Calculated properties

r²SCAN run on Al3GaO6 in P-1 finished: strongest IR peak position = 623 cm^-1, highest infrared intensity among the vibrational modes = 1392 km/mol, sum of IR intensities = 7372 km/mol, highest polar LO phonon frequency = 911 cm^-1